1. Zr(SeO3)2 [Pa-3], window: 120 400: r2SCAN+rVV10 Raman scattering efficiency of the strongest peak in the 120–400 cm⁻¹ range 11.9 10⁻⁹ per cm and steradian, total Raman scattering efficiency in the 120–400 cm⁻¹ range (excluding LO modes) 32.3 10⁻⁹ per cm and steradian, integrated intensity of the strongest Raman peak between 120 and 400 cm⁻¹ relative to the whole spectrum 2 %, ω_max(Γ) without LO-TO splitting 926 cm⁻¹
2. AuCsGe₂Cl₆ [No. 205], window: 120 400: r2SCAN Raman scattering efficiency of the strongest peak in the 120–400 cm⁻¹ range 393.1 10⁻⁹ per cm and steradian, total Raman scattering efficiency in the 120–400 cm⁻¹ range (excluding LO modes) 1072.2 10⁻⁹ per cm and steradian, integrated intensity of the strongest Raman peak between 120 and 400 cm⁻¹ relative to the whole spectrum 21 %, ω_max(Γ) without LO-TO splitting 387 cm⁻¹